{"compound": "2H-SiC", "space_group": "P6₃mc, No. 186", "method": "GW (G0W0 from LDA)", "calculated band-gap energy [eV]": 3.2, "lab value": "band gap 3.3 eV (2H, indirect)"}
{"compound": "Bi3SbSeTe5", "space_group": "Cm", "method": "HSE06@PBE", "calculated band-gap energy [eV]": 0.8}
{"compound": "AlN", "space_group": "P-6m2, No. 187", "method": "r²SCAN0", "calculated band-gap energy [eV]": 2.4, "lab value": "AlN (2H, P63mc): band gap 6.2 eV (direct)"}
{"compound": "SiO2", "space_group": "C2", "method": "r²SCAN", "calculated band-gap energy [eV]": 6.5, "lab value": "SiO2 (phase not stated): band gap 9.0 eV (indirect)"}